Compound; System; Functional; d(V–O_oxo) [Å]; d(V–OH) [Å]; Shortest V–Ow bond distance [Å]; Maximum V–O distance to coordinated water [Å]
VO(OH)(H2O)4²⁺ (aq); octahedral structure, 2S + 1 = 1; B3LYP-D4/C-PCM with no outer waters; 1.555; 1.740; 2.017; 2.244